{"formula": "Y8ZnTe4S3", "sg": "R-3m", "xc": "r2SCAN+rVV10", "shear modulus G [GPa]": 40.8, "Young's modulus E [GPa]": 103, "negative ratio of transverse to axial strain": 0.27, "theoretical density [g/cm^3]": 5.66, "inverse volume compressibility [GPa]": 73.8, "universal anisotropy": 1.4}
{"formula": "AcMg2Ag", "sg": "Cmcm", "xc": "r²SCAN", "DOS(E_F) (with SOC) [per eV per atom]": 0.55}
{"formula": "CoRuZnGe", "sg": "F-43m, No. 216", "xc": "r²SCAN", "remark": "metallic, and in good metals electrons carry most of the heat", "ratio of bulk to shear moduli (K/G)": 2.18, "longitudinal speed of sound [km/s]": 5.51, "transverse elastic wave velocity v_t [km/s]": 2.94, "average speed of sound [km/s]": 3.28, "Debye temperature θ_D [K]": 420, "minimum lattice contribution to the thermal conductivity [W/(m K)]": 1.2}
{"formula": "YbBiCl6", "sg": "C2", "xc": "r2SCAN+rVV10", "m_e* at 4° from [101] [m0]": 39}
{"formula": "Sc2TiZnO", "sg": "P4/mmm, No. 123", "xc": "r²SCAN", "compression modulus [GPa]": 117}
{"formula": "Sr3AgAu3", "sg": "C2/m, No. 12", "xc": "r²SCAN", "D(E_F) [per eV per atom]": 0.50}
{"formula": "TaFeAl", "sg": "Imma, No. 74", "xc": "r²SCAN", "largest sphere-integrated spin magnetic moment [Bohr magnetons]": 2.25, "min E(other magnetic orders) − min E(altermagnetic orders) [meV per magnetic atom]": -172}
{"formula": "KTl3Np2Te6", "sg": "C2/m, No. 12", "xc": "r2SCAN+rVV10", "mean atomic volume [A^3/atom]": 35.7}